Crystal & System & Theory & Remark & O 1s binding energy shift in the initial-state approximation, relative to the O mean in the pristine film [eV] & O 1s binding energy shift in the initial-state approximation, relative to the same atom without the defect [eV] \\
\hline
amorphous InGaZnO4 (cooled at 3 K/ps) & O atom (bonded to 1 In and 2 Ga; 3.50 Å from the defect) at an O vacancy holding two H (charge 0; as two H on metals; the missing O was bonded to 1 In, 1 Ga and 2 Zn; nearest metals Ga at 1.9 Å, Zn at 2.2 Å, In at 2.4 Å, Zn at 2.5 Å and Ga at 3.5 Å) & DFT (r2SCAN) & not checked against measurements; a learned potential made the glass; with the core hole its sign may differ & 0.14 & 0.08 \\